Computed values

rev-vdW-DF2 with HSE06 band edges predicts that the Ar_{i} defect in hexagonal germanium oxide (with the pure elements as reservoirs) (remark: a lower state may be missing; not checked against measurements) has a formation energy with Fermi level in mid gap of 2.54 eV and a most stable charge with Fermi level in mid gap of 0.00 e.
HISS predicts that the Sn_{In}–W_{In} complex in monoclinic indium gallium zinc oxide in P2/m (with its cations ordered, on the In site with 6 O neighbours at a mean 2.19 Å and the In site with 6 O neighbours at a mean 2.19 Å, net spin 1 μB at charge +3 and 2 μB at charge +2, in a metastable form at charge +2) (remark: the pair isn't bound at some charges; this method missed its lab check) has a transition level above valence band (+3/+2) of 2.84 eV and a transition level below conduction band (+3/+2) of 1.21 eV.
r²SCAN gives ZnO (P63mc) with Cd on 1.39% of the Zn sites (5.9×10²⁰ cm⁻³) (periodic array of neutral dopants, at the undoped r2SCAN lattice, site symmetry 3m) (remark: not checked against measurements) a mean nearest-neighbor distance of Cd of 2.161 Å, a shortest nearest-neighbor distance of Cd of 2.156 Å, a longest nearest-neighbor distance of Cd of 2.176 Å, a displacement of Cd from the lattice site of 0.01 Å and a mean nearest-neighbor distance of the replaced atom in the undoped host of 1.973 Å.
HSE06 predicts that an oxygen vacancy with N added, close to the interface between SiO2 and Si(001) (model 3) (0.4 Å into the amorphous SiO2 from interface 1) (remark: one site in one model; the defect moves or rebonds away from this site; its rebonding leaves an atom further out short of a bond) has a net spin moment (charge state -1) of 0.00 μB, a length of the N atom's shortest bond, to Si (charge state -1) of 1.729 Å and an intrinsic atomic orbital (IAO) charge of the N atom (charge state -1) of -1.11 e.
HSE06 on r²SCAN geometries predicts that an O atom (bonded to 1 In and 3 Zn; 3.41 Å from the defect) at an O vacancy holding one H (charge +1; as H on metal; the missing O was bonded to 1 In and 3 Zn; nearest metals Zn at 2.0 Å, In at 2.2 Å, Zn at 2.3 Å, In at 3.0 Å and Zn at 3.1 Å) in amorphous In-Zn-O with In:Zn = 1:1 (remark: such values missed their lab check; a learned potential made the glass; includes a lasting rearrangement of the glass) has a quadrupole coupling C_Q of ¹⁷O of 2.01 MHz.
PBE0-D3(BJ) on r²SCAN+rVV10 geometries predicts that the reaction As-As + HCl → As-Cl + H-As of one molecule with one As-As bond in As2Se3 in the amorphous state (lowest found in a search over such bonds) (remark: the same calculation in r2SCAN+rVV10 missed its lab check on reaction energies; a learned potential made the glass) has a reaction energy (from the free gas and the empty glass, negative if favourable) of -0.21 eV.
r²SCAN predicts that an In atom (bonded to 6 O; 3.54 Å from the defect) at an O vacancy with one H 3.6 Å away (charge -1; as H on metal; the missing O was bonded to 2 In and 2 Zn; the metals nearest to the vacant site are In at 1.8 Å, In at 2.1 Å, Zn at 2.3 Å, Zn at 2.4 Å and In at 3.5 Å) in amorphous In-Ga-Zn oxide (In:Ga:Zn = 1:1:4) (remark: not checked against measurements; a learned potential made the glass; it may ionize in a larger cell; metals trap two of the electrons, and in HSE06 such forms are almost never as stable as charge +1; without the cell's charged background, about 0.2 eV higher per unit of positive charge; with the core hole its sign may differ) has an initial-state In 1s binding-energy shift (relative to its element's mean in the defect-free film) of -0.30 eV and an initial-state In 1s binding-energy shift (relative to the same atom without the defect) of -0.11 eV.
HSE06 ΔSCF on r²SCAN+rVV10 geometries gives a C atom (in C4H12NO3Si; bonded to 2 H, N and C) of the adsorbed product of the step O-SiH2(NEt2)* + O3 → O-SiH2(NEtCHMe-OOOH)* (earlier: SiH2(NEt2)2 binds at O-H and loses NEt2 as HNEt2) on (101) surface of α-cristobalite SiO2 with a single-silanol density of 4.9 nm⁻² (coverage 0.61 per nm²) (remark: not checked against measurements; the product may have lower forms) a core-level C 1s binding-energy shift (relative to C bonded to 2 H, N and C in gaseous SiH2(NEt2)2) of 0.23 eV.